First-principles data

Task: estimate the HSE06 on r2SCAN geometries result for an O vacancy with one H 3.7 Å away (charge 0; as H on metal; the missing O was bonded to 2 In and 1 Ga; the metals nearest to the vacant site are In at 2.0 Å, Zn at 2.2 Å, Zn at 2.6 Å, Zn at 2.7 Å and Ga at 2.9 Å) in InGaZnO₄ quenched into the amorphous state at 270 K ps⁻¹ (remark: not checked against measurements; a learned potential made the glass; it may ionize in a larger cell).
Answer: standard deviation of the whole ESR pattern from In, Ga and H hyperfine splittings 649.8 mT, standard deviation of the whole ESR pattern from In, Ga and H hyperfine splittings (without the nucleus that adds most) 12.4 mT and participation ratio of the spin (as a share of a cell of about 170 atoms) 0.025